Calculated properties

With r²SCAN+rVV10, we obtain for the etch step (*O)SiF3 + HBr(g) → *OH + SiBrF3(g) (HBr breaking the last Si-O back bond; once the site has reacted with 2 HF) on α-cristobalite SiO2(101) surface with 4.9 single silanols/nm² (1.63 nm² surface cell) a newly formed O–H bond distance in the product state of 0.97 Å.